Calculated properties

[r2SCAN meta-GGA] Si-site As at the symmetric tilt grain boundary with (114) boundary plane and [1-10] tilt axis in C11b WSi₂, Si-site substitution at the site of greatest compression, GB area per solute 0.82 nm² (remark: not checked against measurements): energy of the segregated solute minus that of the solute on a substitutional site in bulk WSi₂ = 0.08 eV